Simulation summary

r²SCAN molecular dynamics predicts that one impact of a neutral 5 eV H atom on reconstructed amorphous Al2O3 with F (normal incidence, aimed 0.1 Å from the highest Al atom, on a line passing 0.84 Å from an F 1.3 Å above the top and 0.10 Å from an Al at the top, slab at 0 K) (remark: not checked against measurements; one trajectory, not a mean; a learned potential made the glass) has a final number of broken substrate bonds of 0.00. r²SCAN molecular dynamics predicts that one impact of a neutral 4 eV Xe atom on bare Pt(111) (incident at 45° from the normal, on a line that passes 1.61 Å from Pt at the top and 0.84 Å from Pt at the top, slab at 0 K) (remark: not checked against measurements; one trajectory, not a mean) has a final number of broken substrate bonds of 0.00. r²SCAN molecular dynamics predicts that one impact of a neutral 25 eV Kr atom on bare (100)-oriented TiN surface (at normal incidence, lateral offsets 1.08 Å from N at the top and 1.12 Å from Ti 0.2 Å down from the top, surface at 0 K) (remark: not checked against measurements; one trajectory, not a mean) has a final number of broken substrate bonds of 0.00. r²SCAN molecular dynamics predicts that one impact of a neutral 5 eV Cl atom on reconstructed amorphous SiO2 with F (normal incidence, impact line 0.56 Å from a F atom 1.4 Å below the top and 0.92 Å from a Si atom 2.3 Å below the top, slab at 0 K) (remark: not checked against measurements; one trajectory, not a mean; a learned potential made the glass) has a final number of broken substrate bonds of 0.00. r²SCAN molecular dynamics gives one impact of a neutral 25 eV Ar atom on Cl-exchanged β-Si3N4(0001) (6.0 NH2 and 6.0 NH per nm², 4.0 NH2→Cl exchanges per nm²) (θi = 0°, b = 1.45 Å from Cl at +0.3 Å and 1.65 Å from H at −0.8 Å relative to the top, T_slab = 0 K) (remark: not checked against measurements; one trajectory, not a mean) a final number of broken substrate bonds of 0.00.